First-principles data

cubic Ir (Fm$\bar{3}$m), N_i-O_Ir defect pair (O off-center), supercell: 108 sites, separation: 2.36 Å, shared host neighbors: none, Ir neighbors: 3 for N, 3 for O by RPBE on rescaled r2SCAN geometries (remark: not checked against measurements; may include binding to the vacancy beside O; the interaction reaches far, so further shells and periodic images may matter) -> binding energy E$_{b}$ (positive values indicate an attractive interaction) 0.815 eV
vacuum-separated HfO$_{2}$ ($\bar{1}$11) slab containing 5 cation layers and constructed from the monoclinic structure (space group P21/c), O → 2 F substitution, 2 per 44 Å² on each side by r2SCAN+rVV10 (remark: not checked against measurements) -> surface energy (mean of both faces, relative to the crystal and free HF and H2O at 0 K) -0.10 J/m², energy with respect to the bulk monoclinic (P21/c) phase and isolated HF and H$_{2}$O molecules at 0 K -27.8 meV per cation, total-energy change per oxygen atom of the bare film replaced by 2 F, with uptake of HF and release of H$_{2}$O (exothermic if negative) -2.185 eV, magnitude of the vacuum-level step across the film 0.00 eV, ionization energy shift with respect to the bare film (referenced to the bulk band edge, average of both faces) 1.03 eV
I/MoSi$_{2}$(112) (tetragonal, Si termination, Mo precoverage 19.4 nm⁻²), cell cross-section 1.24 nm^2 by r2SCAN+rVV10//rev-vdW-DF2 (remark: the same calculation in rev-vdW-DF2 missed its lab check on clean surfaces; the surface itself rearranges; the layer rearranges into a lower form than its reference) -> energy of adsorption (negative = exothermic) -4.46 eV, ΔΔE_ads vs. clean surface (positive = weaker binding) -1.67 eV
O vacancy near the interface of amorphous Al$_{2}$O$_{3}$ on bixbyite In$_{2}$O$_{3}$(001), 0.0 Å into the amorphous Al2O3 from interface 2, total charge 0, reaction: the O vacancy + H2 → 2 H on its cations by r2SCAN+rVV10 + transition-state theory with a kT/h prefactor (remark: one path at one site in one model; not checked against measurements) -> log10 of the ZPE-corrected forward rate constant in s⁻¹ at 125 °C 10.8, log10 of the ZPE-corrected forward rate constant in s⁻¹ at 400 °C 11.9, log10 of the reverse-reaction rate per second with zero-point vibrational energy correction, 125 °C 5.4, log10 of the reverse-reaction rate per second with zero-point vibrational energy correction, 400 °C 8.7
interstitial O at the coincidence interface of Al3Sc(111) with two sheets of graphene, 1 solute per 0.87 nm², 3:16 surface-cell coincidence, twist 30°, graphene strain 1.8% and 1.8% by rev-vdW-DF2 (remark: the same calculation in r2SCAN missed its lab check; an idealized interface, with no sites tried inside the graphene) -> ΔW$_{sep}$ per solute atom (Rice-Wang), solute on the Al$_{3}$Sc fracture surface, negative for embrittlement -0.04 eV
clean Ge(001)-2×1 with −1.5% in-plane biaxial strain, reaction PH3(g) → PH2* + H* (dissociative adsorption) at the two atoms of one dimer (bare Ge and bare Ge), periodic surface cell, 2.48 nm² by rev-vdW-DF2//r2SCAN+rVV10 (remark: r2SCAN+rVV10 missed its lab check on barriers) -> forward reaction barrier from the adsorbed state 0.92 eV, energy of the transition state above the separated reactants 0.09 eV, reverse activation barrier E$_{a}$(rev) 1.27 eV
B2 NiAl (Pm$\bar{3}$m), Ta on the Al site (TaAl) by RPBE (remark: not checked against measurements) -> relaxation volume 6.8 Å^3, slope of the defect formation energy versus biaxial strain in the (001) plane (tensile positive) -43 meV/%, ∂E$_{form}$/∂ε for [100] uniaxial loading with free lateral relaxation, tensile strain positive -13 meV/%
bare Mo(110), chlorotrimethylsilane adsorbed, 1.12 nm² cell by RPBE//r2SCAN+rVV10 (remark: not checked against measurements) -> molecular adsorption energy (negative if bound) 0.20 eV
scission of surface-bound CCHCO into surface-bound CHC and CO on Rh(211) by rev-vdW-DF2 (remark: not checked against measurements) -> ΔE$_{r}$ (each adsorbed species calculated separately) -1.07 eV
the reaction SiOC(CH3)(CHC(CH3)(O))* → acac* + Si* on Ru(10-11), acac: acetylacetonate by optB88-vdW//rev-vdW-DF2 (remark: the same calculation in rev-vdW-DF2 missed its lab check) -> activation energy from the adsorbed reactant 0.97 eV
the aqueous oxidation of the Ge-H bond of Ge(GeH3)(OH)2-H (a cluster model of germanium) by HO2⁻, 3 further explicit waters, etchant at 1 mol/L, multistep oxidation by PBE0-D3(BJ)/SMD//B3LYP-D4 (remark: this method missed its lab check; ωB97M-V's barriers for Ge and SiGe are far above those from measured etch rates) -> Δ‡G at 25 °C (greatest increase from the reactants or any preceding local minimum) 91.4 kJ/mol, log10 of the reaction rate per bond in 1/s from the Eyring equation at 25 °C with 1 M etchant -3.2
cubic Nb (Im$\bar{3}$m), free-standing (100) slab, 0.66 nm thick,, [011] transport, 4 ML slab, 300 K by DFT (r2SCAN) (remark: not checked against measurements; magnetic here, unlike the bulk, perhaps spuriously; functionals differ widely on its moments) -> Sharvin conductance per unit width 8.95 G₀/nm, ballistic conductance normalised to cross-sectional area 1.04 ×10¹⁵ S/m², ballistic conductance per unit area relative to bulk 0.566, bulk-normalized conductivity (CRTA, same τ as bulk) 0.405, majority-spin fraction of the ballistic conductance 57 %
bare Co(0001), reaction Ru(EtCp)2 → C14H17Ru* + H* (by C-H scission; Ru(EtCp)2 = bis(ethylcyclopentadienyl)ruthenium) at a full inhibitor layer of butanethiol (bound by BuSH → C4H9S* + ½ H2; 6.1 per nm²), 1.47 nm² cell by optB88-vdW//r2SCAN+rVV10 (remark: not checked against measurements; a surface atom is drawn up, over an unknown barrier; from a constrained structure, not a true saddle) -> saddle-point energy relative to the isolated reactants 4.34 eV, transition-state energy relative to the adsorbed state 5.02 eV, ΔE$_{TS}$ = E$_{TS}$(with inhibitor) − E$_{TS}$(without inhibitor), best site on each surface 4.78 eV
first transition state in the aqueous cleavage of the Si-Si bond of SiH2(OH)-SiH2F (a cluster model of silicon) by water, 3 further explicit waters, in pure water, associative path; at this point: Si-O forms and 2 H transfers by ωB97M-V/SMD//B3LYP-D4 -> Si(central)–Si(leaving) Wiberg index 0.92, IAO atomic charge at the Si centre 0.93 e, IAO partial charge of the leaving silicon atom 0.76 e, bond order (Wiberg) of the nascent Si–O bond 0.44
step in which adsorbed CoHCl and adsorbed H react to give adsorbed CoCl and adsorbed H$_{2}$ on Al/Co-terminated CoAl(110) by r2SCAN+rVV10//rev-vdW-DF2 (remark: the same calculation in rev-vdW-DF2 missed its lab check; the energy of spin polarization is rev-vdW-DF2's; the program warned about an electronic state; may be too high, as its change with spin is borrowed; only an estimate, as no saddle converged; the slab's lower magnetic state isn't used; the top lies below the separated reactants or products) -> E$_{act}$ vs. separately adsorbed reactants 1.03 eV
NH$_{2}$-terminated α-cristobalite SiO$_{2}$(101) (4.9 NH$_{2}$/nm²), band of the bend of NH bonded to Hf and Si (one mode per cell) at the reacting site after the step N-H* + Hf(NEtMe)4 → N-Hf(NEtMe)3* + HNEtMe, supercell cross-section 1.6 nm² by r2SCAN+rVV10 (remark: not checked against measurements; one of several forms of this termination; the product may have lower forms) -> IR intensity per cell with the field normal to the surface 94 km/mol
an extra Cl atom in amorphous Ta4N5, in one cell, at the highest saddle of the easiest endless path, with nearby atoms Ta 2.47, N 2.53, N 2.55, Ta 2.55, N 2.58, Ta 2.60, Ta 2.78, N 2.81, Ta 2.81, Ta 2.96 Å away by DFT (r2SCAN) (remark: a learned potential made the glass; no mode is imaginary here, as the unstable one also moves the host) -> lowest of the three local vibrational mode (LVM) frequencies of Cl in the frozen host 164 cm-1, median of the three chlorine vibration frequencies in the frozen-host approximation 318 cm-1, highest of the three Cl vibrational frequencies with host atoms fixed 347 cm-1
gas-phase dissociative ionization e⁻ + Ni(CO)3(PMe3) → Ni(CO)3⁺ + PMe3 + 2 e⁻ by ωB97M-V//ωB97X-D3(BJ) (remark: not checked against measurements; far from the other functionals; the double hybrid and the other functionals disagree) -> thermochemical onset at 0 K 8.87 eV
non-crystalline Al$_{2}$O$_{3}$ with 7.2 surface OH groups per square nanometer, reaction InMe3 → InC2H6* + CH3* (InMe3 = trimethylindium), 1.11 nm² surface unit cell, gas-phase pressure of 10 Pa by transition-state theory on rev-vdW-DF2//r2SCAN+rVV10 (remark: this method missed its lab check on sticking probabilities; includes a surface proton's move; one patch of a glass that a learned potential made; the slab has a lower form) -> log k (base 10, k in s⁻¹) for the surface reaction from the adsorbed state at 250 °C 9.1
gas-phase reaction TiCpI3 → TiCpI2 + I by a collision-limit estimate on ωB97M-V//PBE0-D3(BJ) (remark: not checked against measurements; unsure, as CCSD(T) disagrees) -> upper-bound log10 k(p→∞) at 200 °C, with k in s⁻¹ -0.8, upper-bound log10 k(p→∞) at 300 °C, with k in s⁻¹ 2.5, upper-bound log10 k(p→∞) at 400 °C, with k in s⁻¹ 4.8
gaseous IrOCl2⁻, triplet, anion of: dichlorooxoiridium by ωB97X-D3(BJ) -> ZPE 0.121 eV
gas-phase reaction Rh(MeCp)(chd) → Rh(cyclo[CH2CHCHCHCHCH]) + MeCpH, MeCpH: 1-methylcyclopentadiene, chd: 1,3-cyclohexadiene by rev-vdW-DF2//PBE0-D3(BJ) (remark: not checked against measurements; a ground state's spin is unsure) -> ΔH$_{r}$(T = 298 K) 339.8 kJ/mol
non-crystalline Ga-Zn oxide of metal composition Ga:Zn = 1:1, O atom (neighbours Ga at 1.84 Å (which has 4 O), Zn at 1.92 Å (4 O), Zn at 2.10 Å (4 O), Zn at 2.21 Å (4 O); 2.52 Å from the defect) at interstitial H (charge -1; as H on metal; nearest metals Zn at 1.7 Å, Zn at 1.8 Å, Ga at 2.5 Å, Zn at 3.1 Å and Ga at 3.3 Å) by DFT (r2SCAN) (remark: such values missed their lab check; a learned potential made the glass; usually not the lowest form at this charge) -> ¹⁷O quadrupolar coupling constant C_Q -4.23 MHz, quadrupole asymmetry parameter η 0.26
Si(100)-(2×1) passivated with one F per dimer atom (two per dimer), etch step (*Si)2(*SiF)SiF + HF(g) → (*Si)(*SiF)SiF2 + *SiH (HF breaking the Si-Si back bond), 1.18 nm^2 surface supercell by transition-state theory on RPBE//r2SCAN+rVV10 (remark: r2SCAN+rVV10 missed its lab check on barriers) -> log10 of the reaction rate per free site (s⁻¹) from the gas at 1 Torr and 25 °C -22.1, log10 of the reaction rate per free site (s⁻¹) from the gas at 1 Torr and 250 °C -11.3, log10 of the reaction rate per free site (s⁻¹) from the gas at 1 Torr and 600 °C -5.5